DFT results

Q: What does r2SCAN0 give for Au4Sn2Se3STe2 [P1, triclinic]?
A: The volume is 29.3 Å³/atom.

Q: What does PET-OMat-S+D3(BJ) (machine-learned potential) give for Zr2Sn2PtS10 [P-3m1, trigonal]?
A: The shear modulus (Hill average) is 27.21 GPa, the Young's modulus (Hill average) is 67.16 GPa, the elastic constant C11 is 144.2 GPa, the elastic constant C12 is 36.49 GPa, the elastic constant C13 is 13.71 GPa and the elastic constant C33 is 40.38 GPa.

Q: What does B1WC give for Mg3PI3 [Pm, monoclinic]?
A: The calculated smallest direct gap is 3.256 eV.

Q: What does r2SCAN+D3(BJ) give for La2YF3At6 [Cm, monoclinic]?
A: The mean distance from La to its 3 nearest neighbours is 2.514 Å and the mean distance from Y to its 3 nearest neighbours is 2.338 Å.

Task: estimate the optPBE-vdW result for Ti8ZnCd [Cmmm].
Answer: formation energy -0.03 eV/atom

Q: What does GGA-PBEsol give for BaSr2CaSe4 [P2/m] (-2% uniaxial strain along [100])?
A: The lowest optical phonon at the zone centre (negative if imaginary) is 60.92 cm⁻¹.

Q: What does r²SCAN give for CsIF6 [R-3, rhombohedral] ((10-10) biaxial strain, ε_∥ = +2%, ε_⊥ = 0)?
A: The energy relative to the unstrained cell is 1.415 meV/atom and the mean in-plane stress, positive in tension is 0.551 GPa.

Q: What does PET-OMat-S (machine-learned potential) give for In4PAs3 [Pmm2]?
A: The mean lattice thermal conductivity at 300 K is 22.32 W/(m K) and the mean lattice thermal conductivity at 300 K with a single isotope of each element is 22.36 W/(m K).

Task: estimate the r²SCAN result for corundum Ir2O3.
Answer: volume 11.0 Å³/atom

Task: estimate the LDA+U result for Ba2AgO2F [R-3m, rhombohedral].
Answer: lowest optical phonon at the zone centre (negative if imaginary) 48.72 cm⁻¹

Task: estimate the HSE result for Sr3Ag2Mg2P4 [P-3m1, trigonal].
Answer: calculated smallest direct gap 1.313 eV

Q: What does AM05+U give for CdZn2S3 [I-4m2, tetragonal] (+2.25% isotropic strain within the (001) plane)?
A: The hole mass (harmonic mean over directions) is 0.385 m_e.

Q: What does GW (G₀W₀@r2SCAN) give for CsRbGeBr4 [I4mm, tetragonal] (+2% isotropic strain within the (110) plane)?
A: The calculated band gap is 2.29 eV.

Q: What does HSE give for SrBrCl [P4/mmm, tetragonal] (superlattice with a 2 + 2 repeat)?
A: The calculated band gap is 5.29 eV.

Task: estimate the HSE result for Ba2RuAlO6 [Fm-3m] (+4.5% shear strain between [110] and [001]) (remark: not the ground state).
Answer: lowest optical phonon at the zone centre (negative if imaginary) 132.0 cm⁻¹

Q: What does r²SCAN give for VC2 [P6/mmm] (on the lattice of VB2) (remark: without LO-TO splitting)?
A: The highest zone-center phonon is 422 cm-1.